Computed values

* ordered Mo0.5W0.5Te2 in Pmn21: PET-MAD-S 1.6 (machine-learned potential) (remark: doubtful: it includes the strain energy of another functional's geometry) energy of mixing from MoTe2 and WTe2 in the P21/m structure 4.072 meV/atom